First-principles data

We ran rev-vdW-DF2 on atomic H adsorbed on Ru(10-15) precovered with 1.2 dmpd per nm² (1.69 nm² cell, dmpd: 2,4-dimethylpentadienyl) and found that its minimum bond length from adsorbed-species hydrogen to surface ruthenium is 1.80 angstrom.
When atomic H on RuSi(110) (CsCl structure, Ru/Si termination) precovered with 3.1 Cl nm⁻² (slab area 0.97 × 10⁻¹⁴ cm² per cell) is calculated with rev-vdW-DF2, the minimum bond length from adsorbed-species hydrogen to surface ruthenium is 1.64 angstrom.